Simulation summary

At the rev-vdW-DF2 level, TiBiH in P4/nmm shows a magnetization M of 0.00 Bohr magnetons per atom.
At the r2SCAN meta-GGA level, Nb in dilute solid solution in ordered Hf₀.₅Zr₁.₅N in P3̄m1, trigonal shows a solution enthalpy ΔH_sol of niobium of 0.48 eV, a Nb dissolution enthalpy under solute-saturated conditions of 0.48 eV and a Nb solute misfit volume ΔV of -3.6 Å^3.
According to r2SCAN+rVV10, the (103) surface plane of ordered Mg₀.₂₅Cd₀.₂₅Zn₀.₅Se in I4̄2m, tetragonal has a surface energy of 0.67 J m⁻².
At the DFT-LDA level, the (111̄) surface plane of HfZr₂O in C2/c, monoclinic shows a vacuum work function of 3.74 eV.
According to r2SCAN meta-GGA, NbPt2Zn in P4/mmm has an elastic shear modulus of 98 GPa and a tensile modulus of 256 GPa.
According to HSE06 hybrid DFT, TbO(NO₃) in Aem2, orthorhombic (remark: 4f levels left out) has a calculated band gap of 4.67 eV.
At the r2SCAN+U+rVV10 level, anatase TiO₂ in I4₁/amd, tetragonal shows a magnetization M of 0.00 Bohr magnetons per atom.
According to r2SCAN+rVV10, Si₃Te₂S in P3̄m1, trigonal has a magnetization M of 0.00 Bohr magnetons per atom.
At the r2SCAN+rVV10, harmonic level, NaIn₃As₂Se₂ in P4̄m2, tetragonal shows a min. optical phonon freq. at Γ (DFT-r2SCAN, neg. if imag.) of 36 cm⁻¹, an ω_max(Γ) (r2SCAN, no LO-TO splitting) of 236 cm⁻¹, a min. cell-doubling phonon freq. (r2SCAN, imaginary as negative) of 10 cm⁻¹, a softest unstable phonon frequency calculated with the r2SCAN functional (negative, or 0 if there is none) of 0 cm⁻¹, a maximum phonon frequency (r2SCAN) of 245 cm⁻¹ and a ⟨ωph⟩ (r2SCAN) of 142 cm⁻¹.
At the r2SCAN+rVV10 level, HgP in C2/m, monoclinic shows a heat of formation of 0.08 eV/atom.
At the r2SCAN meta-GGA level, Mo₉Se₁₁ in Cmcm, orthorhombic shows a heat of formation of -0.56 eV/atom.
According to rev-vdW-DF2, NbS₂ in P6̄m2, hexagonal has an exfoliation energy normalised by in-plane area of 25.81 meV/Å².